{"formula": "Ce2SeCl2", "sg": "R-3m", "xc": "r2SCAN+rVV10", "magnetic moment [μ_B/atom]": 0.00}
{"formula": "TaFe4Ni", "sg": "F-43m, #216", "xc": "r2SCAN + SOC", "orbital magnetic moment of tantalum with spins along the a axis [Bohr magnetons]": -0.049, "orbital magnetic moment of iron with spins along the a axis [Bohr magnetons]": 0.054, "orbital magnetic moment of nickel with spins along the a axis [Bohr magnetons]": 0.091}